| crystal | symmetry | functional | shear modulus of elasticity [GPa] | modulus of elasticity [GPa] | expt. |
|---|---|---|---|---|---|
| 3R-NbSe2 | R3m | r²SCAN+rVV10 | 26 | 66 | - |
| Ba3Mg4Si4 | Immm, orthorhombic | r2SCAN meta-GGA | 34 | 83 | - |
| As7Ni7RhSSe8 | P1, triclinic | r2SCAN meta-GGA | 60 | 148 | - |
| In2O3 | Pna21 | r²SCAN+rVV10 | 33 | 92 | In2O3 (phase not stated): Young's modulus 160.03 GPa (film, 298 K, crystallised by plasma bombardment at -800 V bias, on glass, 30 nm indentation depth, nanoindentation) |
| MoO6Sc2 | P42/mnm, tetragonal | r2SCAN meta-GGA | 89 | 233 | - |
| BPt2 | Pa-3, cubic | r2SCAN meta-GGA | 47 | 132 | - |
| CsGaSe3 | R-3, rhombohedral | r²SCAN+rVV10 | 6 | 16 | - |
| GaK3N4W | Pnna, orthorhombic | DFT (PBEsol) | 20 | 51 | - |
| ScTe2Tl | R-3m, rhombohedral | r²SCAN+rVV10 | 24 | 59 | - |
| KMoO7Re | Cmc21, orthorhombic | r²SCAN+U+rVV10 | 17 | 42 | - |
| HfNaS2 | P63/mmc, hexagonal | r2SCAN meta-GGA | 37 | 93 | - |
| C3Ca2 | Pa-3, cubic | r2SCAN meta-GGA | 23 | 61 | - |
| Co16Ni17Sc15 | F-43m, cubic | r2SCAN meta-GGA | 52 | 138 | - |
| Mn4Fe3CuAs4 | Pm | r2SCAN meta-GGA | 44 | 114 | - |
| Al2MnScSiZr | Cmc21, orthorhombic | r2SCAN meta-GGA | 84 | 201 | - |
| AgAl2CdLiS5 | C222, orthorhombic | r²SCAN+rVV10 | 21 | 55 | - |
| Ge7Ir8SiSr3 | Amm2, orthorhombic | r2SCAN meta-GGA | 59 | 149 | - |
| Mo4Nb2PbS12 | Pnnm, orthorhombic | r²SCAN+rVV10 | 34 | 85 | - |
| C3Hg2Zr4 | P-3m1, trigonal | r2SCAN meta-GGA | 66 | 170 | - |
| Bi4CsNi4Te2Y5 | P-3m1, trigonal | r²SCAN+rVV10 | 37 | 91 | - |
| AuCs2H2 | Cmce, orthorhombic | r²SCAN+rVV10 | 2 | 6 | - |
| ordered AgAlSn1.5Ge0.5S4 | P21, monoclinic | r²SCAN+rVV10 | 18 | 48 | - |
| MoS3Se11V6 | R3, rhombohedral | r²SCAN+rVV10 | 26 | 64 | - |
| As8IrRh15 | P-42m, tetragonal | r2SCAN meta-GGA | 81 | 216 | - |